First-principles data

When the gas-phase abstraction from the vanadium complex V(N(CH<sub>3</sub>)<sub>2</sub>)4 by CH<sub>3</sub>, yielding V(CH<sub>3</sub>NCH<sub>2</sub>)(N(CH<sub>3</sub>)<sub>2</sub>)3 and CH<sub>4</sub> is calculated with ωB97X-D3(BJ), the C-H distance (reacting bond in the first reactant) is 1.10 Å, the C-H Mayer bond order (reacting bond in the first reactant) is 0.94, the Hirshfeld charge on the V in the first reactant is 0.43 e and the Hirshfeld charge on the C at the reaction site in the first reactant is -0.07 e.